DFT results

gaseous Zr(allyl)Cl3⁺, doublet, cation of: (allyl)trichlorozirconium by ωB97X-D3(BJ) → largest Cl-Zr-allyl angle 109 degrees